When an atomically thin sheet of SiS (Cmc21, no. 36) (1 ML) is calculated with r2SCAN, the VBM depth below vacuum is 5.2 eV.